compound  symmetry  system  functional  remark  result  experimental value
orthorhombic SrPbTi₂O₆  Amm2, #38  -  r2SCAN  -  conduction-band effective mass 0.80 m0  -
trigonal TaMoSe₄  P3̄m1, #164  +1.5% biaxial strain in the (0001) plane  PBE+D3(BJ)  doubtful  electronic density of states near the Fermi level (within about 0.4 eV) 0.351 states/eV per atom  -
AgInSn  Cm  +2% biaxial strain in the (010) plane  PBE  -  longest Ag–X distance (X = first-shell neighbor) 3.191 Å; out-of-plane strain normal to (010) -2.706 %  -
cubic NbO₂  Pa3̄, #205  -  MACE-MPA-0 (machine-learned potential)  -  Hill-averaged shear modulus G_H 59.55 GPa; Young's modulus (Voigt–Reuss–Hill average) 165.5 GPa; C11 346.7 GPa; C12 202.3 GPa; C44 52.33 GPa; Hill-averaged Poisson ratio 0.390  NbO2 (tetragonal, I41/a): shear modulus 97.7 GPa (298 K, Hill average from single-crystal constants, ultrasonic pulse), Poisson's ratio 0.319 (296 K, Hill average from single-crystal constants, ultrasonic pulse)
tetragonal HfTaO₄  P4/mmm, #123  -  PBEsol  -  volumetric mass density 11.33 g/cc; ⟨d_NN⟩ 2.150 Å; a-axis length 3.547 Å; c 4.933 Å; mean distance d_avg of the 8 nearest atoms from the Ta site 2.146 Å  -
MnP-type NiGe  -  -  PBE  -  electronic density of states near the Fermi level (within about 0.4 eV) 0.338 states/eV per atom  -
monoclinic GeSiN₂O  P2₁, #4  +2.4% biaxial strain in the (001) plane  PBE  -  computed energy band gap 3.17 eV  -
monoclinic ordered Ga₀.₅Al₀.₅Sb  Cm, #8  -1.5% uniaxial strain along [010]  PBE  -  volume 29.8 Å³ per atom  -